First-principles data

Within LC-ωPBE-D3(BJ)/SMD//B3LYP-D4, the rupture of the silicon–silicon bond in a Si(SiH$_{3}$)F$_{2}$-SiH$_{3}$ cluster representing silicon by HO$_{2}$⁻ in aqueous medium without loss of the oxygen–oxygen bond (3 additional explicit water molecules, 1 M etchant, associative mechanism) (remark: this method missed its lab check; rough, as its top isn't a saddle) is found to have a Δ‡G at 25 °C (greatest increase from the reactants or any preceding local minimum, counting those off the path) of 74.7 kJ mol⁻¹ and a base-10 logarithm of the per-bond Eyring rate in s⁻¹ at 25 °C and an etchant concentration of 1 mol L⁻¹ of -0.3. gaseous IrOF4⁺ (singlet, cation of: tetrafluorooxoiridium) was studied in ωB97X-D3(BJ), where its zero-point energy correction equals 0.381 eV, its lowest harmonic wavenumber ν̃_min equals 109 cm^-1 and its largest harmonic wavenumber equals 1200 cm^-1. ScRh$_{6}$P$_{4}$ in P$\bar{6}$ (r2SCAN lattice parameters and atomic positions) was studied in PBEsol + Boltzmann transport with a constant mean free path (remark: the same calculation in r2SCAN missed its lab check; so anisotropic that a polycrystal's value can lie far from the mean), where its single-band carrier concentration at 295 K from the absolute value of the mean R$_{H}$ equals 1.41 ×10²² cm⁻³ and its μ$_{H}$/λ at 295 K (mean free path λ in nm) equals 1.37 cm²/(V s). Within HSE06-D3(BJ)//r2SCAN+rVV10, the reaction [C5H7O2]* + MoO2Cl2 → Cl* + [C5H7O2]MoO2Cl* at a full inhibitor layer of acetylacetone (enol) (bound by Hacac → C5H7O2* + H*; 0.7 per nm²) on amorphous SiO$_{2}$ with 4.1 OH/nm² (lateral cell area: 1.45 nm²) (remark: not checked against measurements; one patch of a glass that a learned potential made; the slab has a lower form) is found to have an E$_{TS}$ relative to the separated reactants of 0.45 eV, a barrier height measured from the adsorbed state of 1.53 eV and a reaction energy before product desorption, relative to the separated reactants of 0.40 eV. the reaction Ru(Cp)* + H* → Ru* + CpH* on Ru/Si-terminated CsCl-type RuSi(110) was studied in rev-vdW-DF2 (remark: this method missed its lab check; the saddle is only one stage's, and another may be higher; DFT didn't follow the whole path), where its activation barrier with respect to the separately adsorbed reactants equals 2.85 eV. The etch step *NbO + *F → NbOF(g) (the Nb is an adatom, and takes F from the terrace) on Nb(110) with 3.3 F per nm² on its terrace (1.23 nm² cell) was studied in transition-state theory on rev-vdW-DF2//r2SCAN+rVV10 (remark: not checked against measurements; its electronic state is in doubt; the products lie above the transition state), where its log10 of the first-order rate constant k (s⁻¹) for crossing the barrier at 25 °C equals 4.7, its log10 of the first-order rate constant k (s⁻¹) for crossing the barrier at 250 °C equals 8.3 and its log10 of the first-order rate constant k (s⁻¹) for crossing the barrier at 600 °C equals 10.3. The antiphase domain boundary on (110) in aluminium arsenide in F$\bar{4}$3m (after a lateral shift from the ideal structure) was studied in r2SCAN (remark: not checked against measurements), where its planar fault energy equals 978 mJ/m². Within HSE06, Sb on Al's site in alpha-Al2O3 in R-3c (net spin 1 μB at charge -3 and 0 μB at charge -4, in a metastable form at charge -3) (remark: one charge is never the lowest (negative U); an unsure charge correction) is found to have a mass-weighted atomic displacement between the relaxed -3 and -4 charge states of 3.85 amu^½ Å and a ΔR$_{max}$ between charge states -3 and -4 of 0.35 Å. Within rev-vdW-DF2//r2SCAN+rVV10, bis(tert-butylimido)bis(dimethylamido)molybdenum adsorbed on a full inhibitor layer of acetylacetone (enol) (bound by Hacac + NH2* → C5H7O2* + NH3; 3.4 per nm²), less one molecule per cell, on amorphous Si$_{3}$N$_{4}$ with 4.3×10¹⁴ cm⁻² NH$_{2}$ and 4.3×10¹⁴ cm⁻² NH (lateral cell area: 1.16 nm²) (remark: not checked against measurements; crowded by its periodic images; one patch of a glass that a learned potential made; the slab has a lower form) is found to have a non-dissociative adsorption energy (negative if bound) of -0.79 eV. polar orthorhombic HfO$_{2}$ (space group 29) with cation-site Ba at 3.12% and compensating O vacancies on 1.56% of the O sublattice (stress-free, single Hf$_{31}$BaO$_{63}$ special quasirandom structure, collective polarization reversal through the Pbcm intermediate with oxygen crossing the cation planes) was studied in r2SCAN+rVV10 (remark: this method missed its lab check; real films switch at far lower fields), where its E$_{c}$,int from the path's maximum slope, forward direction equals 19.2 MV/cm and its intrinsic coercive field from max. dE/dP along the path, backward switching equals 18.1 MV/cm. Within scalar-relativistic ωB97M-V, an isolated pair of neutral He and N atoms (lowest electronic state found, classical scattering by the repulsive part of the potential, by centre-of-mass energy) (remark: not checked against measurements) is found to have a σ$_{m}$ at 100 eV of 0.570 Å², a σ$_{m}$ at 300 eV of 0.255 Å², a σ$_{m}$ at 1000 eV of 0.0759 Å² and a σ$_{m}$ at 3000 eV of 0.0184 Å². the intermediate in the aqueous cleavage of the Si-C bond of Si(OH)2F-CH3 (a cluster model of a low-k organosilicate) by OH⁻ (3 further explicit waters, etchant at 1 mol/L, associative path; at this point: adduct) was studied in B3LYP-D4/C-PCM, where its Si–C(leaving group) distance equals 1.880 Å. Within transition-state theory on ωB97M-V//r2SCAN+rVV10, dimethylbis(methylcyclopentadienyl)hafnium adsorbed on hydroxylated m-ZrO$_{2}$($\bar{1}$11) slab carrying 4.5 bridging OH per nm² (lateral cell area: 1.33 nm²) (remark: not checked against measurements) is found to have an Arrhenius activation energy of molecular desorption at 250 °C of 1.13 eV, a 150 °C rate constant for desorption as the intact molecule, as log10(k/s⁻¹) of 4.4, a 250 °C rate constant for desorption as the intact molecule, as log10(k/s⁻¹) of 7.0, a 350 °C rate constant for desorption as the intact molecule, as log10(k/s⁻¹) of 8.7 and a 450 °C rate constant for desorption as the intact molecule, as log10(k/s⁻¹) of 10.0. Within r2SCAN+rVV10, the reaction Hf* + TMEDA(g) → Hf(TMEDA)* (TMEDA = tetramethylethylenediamine) at a top Hf atom (originally bonded to 6 F) on HfF4(100) (1.52 nm² cell) (remark: not checked against measurements) is found to have a reaction energy ΔE for taking up the ligand of -2.07 eV. polar orthorhombic ZrO$_{2}$ (space group 29) with cation-site Y at 6.25% and compensating O vacancies on 1.56% of the O sublattice ((001) film, ε$_{xx}$ = ε$_{yy}$ = 0%, single SQS cell (Zr$_{30}$Y$_{2}$O$_{63}$), lowest unconstrained switching pathway found, 32 f.u. switched) was studied in r2SCAN+rVV10, where its transition-state volume per cation equals 34.28 Å^3 and its calculated energy gap (at the transition state) equals 4.14 eV. Within optB88-vdW//r2SCAN+rVV10, the reaction Ta(NMe2)5 → Ta(NMe2)4* + NMe2* (Ta(NMe2)5 = pentakis(dimethylamido)tantalum) at a full inhibitor layer of butanethiol (bound by BuSH → C4H9* + S* + ½ H2; 2.7 per nm²) on W (110), bare (lateral cell area: 1.48 nm²) (remark: not checked against measurements; a product has no bond to the surface, and might desorb; the inhibitors move aside, over an unknown barrier) is found to have a reaction energy before product desorption, relative to the separated reactants of -0.25 eV. the reaction cyclo[C(CH)CHCHCHCH]* → cyclo[C(C)CHCHCHCH]* + H* on Ir(111) was studied in RPBE//rev-vdW-DF2, where its energy barrier for the surface reaction from the adsorbed initial state equals 0.69 eV. Within transition-state theory on PBEsol with r2SCAN+rVV10's prefactor, a Cl monomer on Pt(111) (remark: the same calculation in r2SCAN+rVV10 missed its lab check on barriers) is found to have a hopping rate per path in the easiest direction at 25 °C of 5.7e+06 s⁻¹, a hopping rate per path in the easiest direction at 100 °C of 1e+08 s⁻¹, a hopping rate per path in the easiest direction at 250 °C of 2.8e+09 s⁻¹ and a hopping rate per path in the easiest direction at 400 °C of 1.7e+10 s⁻¹. Within r2SCAN-D4//ωB97X-D3(BJ), the gas-phase ion-pair formation e⁻ + MoCl(NMe2) → MoCl⁺ + NMe2⁻ + e⁻ (remark: not checked against measurements) is found to have a thermochemical threshold at 0 K of 10.81 eV. Within r2SCAN on r2SCAN+rVV10 geometries, a surface Si atom (bonded to H, Si and 4 Ti; level with the adsorbate-free surface's top heavy atom) beside reacted HBr (split into Br (on Ti) and H (on Si and Ti)) on bare C54-TiSi2(001) (coverage 0.64 per nm²) (remark: the thin slab distorts; the surface is metastable, as it has a lower form; other products may be lower) is found to have a Bader atomic charge q(Si) in the electronic ground state of 0.00 e and a Bader charge of Si with the core hole (hole charge included) of -0.67 e. Within HSE06 on r2SCAN geometries, an O atom (bonded to 3 In and 1 Ga; 2.86 Å from the defect) at interstitial H (charge +1; as a hydroxyl; nearest metals Ga at 2.5 Å, Zn at 2.5 Å, Zn at 2.7 Å, Ga at 2.8 Å and Ga at 3.0 Å) in amorphous InGaZnO4 (remark: such values missed their lab check; a learned potential made the glass; includes a lasting rearrangement of the glass) is found to have an electric quadrupole coupling constant C_Q of the O-17 nucleus of 1.74 MHz. Within RPBE//rev-vdW-DF2, CH$_{3}$CH* on Cu(111) (remark: the same calculation in rev-vdW-DF2 missed its lab check) is found to have a reaction energy of formation from gaseous CH$_{4}$ and gaseous H$_{2}$ of 3.19 eV. SiMe2Cl2 adsorbed on bare CoSi2(111), ending in a Si-Co-Si trilayer (coverage 0.91 per nm², intact) was studied in r2SCAN+rVV10 (remark: at best metastable, as a reacted form is lower in r2SCAN+rVV10), where its surface distortion energy equals 0.00 eV, its adsorbate preparation energy equals 0.00 eV, its interaction energy of the deformed adsorbate and surface equals -0.42 eV and its non-local van der Waals contribution to the adsorption energy equals -0.32 eV. nitrogen at the coincidence-lattice interface between the (111) face of Ir and the (0001) face of Ti (one impurity atom per 1.02 nm², near-coincidence match of 16:13 surface cells, in-plane rotation 13.9°, misfit accommodated by straining the titanium 2.7% and 2.7%) was studied in r2SCAN (remark: not checked against measurements; an idealized interface, with no sites tried inside the Ti; the interface's composition is only metastable; a lower structure may exist; the conductor would break within itself first), where its surface segregation energy of an interstitial solute from bulk Ir onto the Ir fracture surface (< 0 when bound) equals -3.08 eV. Within PBE0-D3(BJ)/SMD//B3LYP-D4, Si–O bond cleavage in Si(OH)$_{3}$-OH by H2O in the aqueous phase (3 additional explicit water molecules, pure water, associative mechanism) (remark: this method missed its lab check) is found to have an activation free energy at 25 °C (largest rise from the reactants or any earlier minimum) of 88.0 kJ mol⁻¹ and a log10 k (Eyring, per bond, k in s⁻¹, 25 °C, pure water) of -2.6. Within r2SCAN, an In–Nb defect pair ($\mathrm{In_{Sn}}$–$\mathrm{Nb_{Sn}}$) in rutile tin(IV) oxide in P4$_{2}$/mnm (charge 0, atom: Nb with 6 O at 1.91 to 2.05 Å, part of the defect) is found to have a ground-state q$_{Bader}$(Nb) of 2.87 e. Within rev-vdW-DF2//r2SCAN+rVV10, the reaction benzotriazole → C6H5N3* (with its ring open) on bare Ru(0001) (1.01 nm² cell) (remark: r2SCAN+rVV10 missed its lab check on barriers) is found to have a barrier height measured from the adsorbed state of 0.16 eV and an E$_{TS}$ relative to the separated reactants of -2.57 eV. Within r2SCAN molecular dynamics, the recoil ejection of MoO6S from the surface of monolayer of MoS2, then modified (added O: 5.7 per nm²) (kick along the outward normal to the group MoO6S as a whole, which has 1 Mo-O bond to the surface and whose Mo lies 2.66 Å below the highest atom, 1.40 nm² cell at 0 K) (remark: not checked against measurements; may be off, as the trajectory didn't conserve energy well; the threshold for a recoil of one of its atoms alone could be quite different) is found to have a recoil ejection threshold of 2.34 eV and a minimum recoil energy for ejection over the removal energy at frozen geometry of 0.79. Interstitial Mo in zinc-blende GaAs in F-43m (neutral) was studied in PBEsol (remark: from a small supercell, whose images affect the defect strongly; the force constants are rough), where its radial force constant k$_{r}$ between Mo and each of its 4 nearest Ga neighbours equals 4.7 eV/Å² and its radial force constant k$_{r}$ between Mo and each of its 6 nearest As neighbours equals 2.4 eV/Å². Within PBE0-D3(BJ)//ωB97X-D3(BJ), the reaction ZrOI2(g) + e⁻ → ZrI2⁻(g) + O(g) (remark: not checked against measurements; a ground state's spin is unsure) is found to have a thermochemical threshold at 0 K of 5.92 eV. Within r2SCAN+rVV10, rocksalt-structured AlN with 4.17% of its cation sites taken by Mg and 4.17% by Sn (zero pressure, one Al$_{44}$Mg$_{2}$Sn$_{2}$N$_{48}$ SQS) is found to have an effective coordination number of Al of 5.9, an average length of bonds to Al of 2.027 Å, an effective coordination number of Sn of 6.0, an average length of bonds to Sn of 2.108 Å, an effective coordination number of Mg of 6.0 and an average length of bonds to Mg of 2.120 Å. the second intermediate in the aqueous cleavage of the Si-Si bond of Si(OH)3-SiH3 (a cluster model of silicon) by OH⁻ (2 further explicit waters, etchant at 1 mol/L, associative path; at this point: with the bond broken and a new group on the center) was studied in ωB97M-V/SMD//B3LYP-D4, where its IAO atomic charge at the Si centre equals 1.94 e and its leaving-silicon IAO charge equals -0.27 e.